Calculated properties

[DFT-r2SCAN] Sc2GaAlO6 [R3]: lowest q = 0 optical phonon frequency ν_opt (minus sign if imaginary) = 201.3 cm⁻¹
[PBE+D3(BJ)] rhombohedral Sb [R-3m], at 3 GPa: lowest q = 0 optical phonon frequency ν_opt (minus sign if imaginary) = 83.85 cm⁻¹